Compound, Case, Method, Remark, ΔEB(Ga 2p) with respect to the pristine-film Ga average [eV]
low-density a-InGaZnO4 (ρ = 5.24 g/cm³), "Ga atom (with a share of the trapped electrons; neighbours O at 1.84, 1.88 and 1.89 Å; nearest metal Zn at 2.56 Å; 1.67 Å from the defect) at an O vacancy holding one H (charge -1; as H on metal; the missing O was bonded to 1 Ga and 2 Zn; nearest metals Zn at 1.3 Å, Zn at 1.6 Å, Ga at 1.7 Å, In at 3.1 Å and Zn at 3.5 Å)", r2SCAN ΔSCF, "not checked against measurements; a learned potential made the glass; metals trap two of the electrons, and in HSE06 such forms are almost never as stable as charge +1; without the cell's charged background, about 0.2 eV higher per unit of positive charge", -0.77